Q: What does r2SCAN give for a (111) twin grain boundary in MnP-type NiSi decorated with interstitial O atoms (solute coverage of 2.63 nm⁻²)?
A: The min. O-Si interatomic distance, d_min is 1.65 Å, the min. O-Ni interatomic distance, d_min is 2.04 Å, the Bader charge on the oxygen solute is -1.68 e and the expansion normal to the boundary relative to the clean boundary is 0.36 Å.

Q: What does HISS give for an O vacancy with added 2 H near the interface of amorphous Al2O3 on amorphous InGaZnO4 (1.2 Å into the amorphous Al2O3 from interface 1) (remark: one site in one model; includes a wider rearrangement of the stack; not checked against measurements)?
A: The binding energy against dissociation into 2 free H atoms (positive = bound), with charge 0 conserved is 3.56 eV.

Q: What does HSE06 (partly with r²SCAN force constants) + T-matrix and Boltzmann transport give for gallium vacancies in β-Ga₂O₃ (C2/m) (defect of charge -3 on a tetrahedral Ga site, directional average, phonon scattering by free carriers not included) (remark: the same calculation in r2SCAN missed its lab check on dopants that give free carriers; the defect's scattering is probably a little low; the change in the bonds probably reaches beyond the atoms calculated; a lower structure may have been missed; this charge state may not be the stable one)?
A: The threshold defect concentration (10% decrease in lattice thermal conductivity κ_lat, 300 K) is 2.5e+19 cm^-3 and the threshold defect concentration (50% decrease in lattice thermal conductivity κ_lat, 300 K) is 3.9e+20 cm^-3.

Task: estimate the r2SCAN result for an O atom (bonded to 3 Ga; 2.74 Å from the defect) at interstitial H (charge +1; as a hydroxyl; nearest metals Ga at 2.3 Å, In at 2.5 Å, In at 2.8 Å, In at 3.1 Å and Zn at 3.2 Å) in a-InGaZnO₄ obtained at a quenching rate of 3 K ps⁻¹ (remark: such values missed their lab check; a learned potential made the glass).
Answer: ¹⁷O quadrupole coupling C_Q (eQV_zz/h) 5.31 MHz and EFG asymmetry parameter η 0.59